Calculated properties

| compound | symmetry | functional | result |
|---|---|---|---|
| InZnCu₄ | #216 | r2SCAN | average Bader charge of Cu -0.19 e; average Bader charge of Zn 0.31 e; average Bader charge of In 0.46 e |
| LaCa₄S₅ | #139 | r2SCAN | average Bader charge of Ca 1.51 e; average Bader charge of La 1.65 e; average Bader charge of S -1.54 e |
| Ir₅Rh₃Fe₂ | #12 | r2SCAN | average Bader charge of Fe 0.76 e; average Bader charge of Rh -0.07 e; average Bader charge of Ir -0.26 e |
| ScAuSrTe₃ | #62 | r2SCAN+rVV10 | average Bader charge of Sr 1.47 e; average Bader charge of Au -0.37 e; average Bader charge of Sc 1.70 e; average Bader charge of Te -0.94 e |